Computed values

Calculations on trigonal Sm2TiN3 (No. 164) with DFT-PBE (remark: 4f moments left out) yield a total magnetic moment per atom of 0.00 μ_B/atom.
Calculations on triclinic HfTaNbO7 (No. 1) with HSE06 with spin-orbit coupling yield a minimum direct gap minus fundamental gap from HSE06 with spin-orbit coupling of 0.14 eV and a HSE06 band gap reduction due to spin-orbit coupling of 0.02 eV.
Calculations on cubic SnO2 (No. 205) with DFT-r2SCAN yield a high-frequency dielectric constant ε∞ (r2SCAN) of 4.73. Measurements on SnO2 (rutile, P42/mnm) find an electronic permittivity of 3.9.
Calculations on α-CsCl (No. 221) with G0W0 with the Bethe-Salpeter equation (from r2SCAN) yield a calculated optical energy gap from BSE on top of G0W0 of 7.59 eV, a G0W0-BSE energy of the first direct exciton of 7.59 eV and a calculated excitonic binding energy entering the optical bandgap of 0.81 eV. Experimentally, CsCl (Pm-3m) has a band gap of 8.3 eV.
With DFT-r2SCAN, we obtain for orthorhombic La4Mg2RuSi3 (No. 71) (no spin) a ρ of 5.20 g cm⁻³, an E_coh of 4.49 eV per atom and a DOS at the Fermi level of 0.46 per eV per atom.
Calculations on Cs2PdSb2 (I4/m) with DFT-r2SCAN yield a total magnetic moment per atom of 0.00 μ_B/atom.
Calculations on rhombohedral H3PO4 (No. 146) with DFT-r2SCAN yield a total magnetic moment per atom of 0.00 μ_B/atom.
With DFT-r2SCAN, we obtain for YNi2B3 (I4/mmm) a calculated energy gap of 0.00 eV.
With r2SCAN linear response, mean field, we obtain for RbKPd2F6 (P4/mmm) a molecular-field Néel point from a linear-response calculation of 1085 K.
With r2SCAN+U, we obtain for orthorhombic CaNiV2O5 (No. 20) an E_hull (compound itself excluded from the hull) of 76 meV atom⁻¹.
Calculations on Cs3SbTe4 (I-43m) with DFT-r2SCAN yield a calculated energy gap of 1.11 eV.
Calculations on monoclinic Bi6O7Se2 (No. 5) with DFT-HSE06 yield a calculated energy gap of 1.60 eV.
Calculations on GdPt2Cd5 (Pmmn) with DFT-r2SCAN yield a maximum atomic magnetic moment μ_max of 7.06 Bohr magnetons, a magnetization of 0.00 T, a magnitude of the spin polarisation P at the Fermi energy of 0.0 % and an energy advantage of parallel spin alignment over the best alternative arrangement of -9 meV per magnetic atom.
With r2SCAN+D4, we obtain for monoclinic Lu(OH)Br2 (No. 11) a calculated Eg (direct) of 4.82 eV.
With DFT-r2SCAN, we obtain for rhombohedral LiTlO (No. 166) a mean atomic volume of 15.8 Å³/atom.
With DFT-r2SCAN, we obtain for tetragonal ordered Ge0.3Si0.7O2 (No. 82) a ρ of 2.71 g cm⁻³ and an E_coh of 5.96 eV per atom.